Cl at the Σ17 (530)[001] symmetric tilt grain boundary in bcc Mo, one solute atom per 0.87 nm² by RPBE (remark: only its sign in r2SCAN was checked against measurements) -> Rice-Wang ΔW_sep per solute, most favorable free-surface site on either side of the fracture (< 0 embrittling) -4.44 eV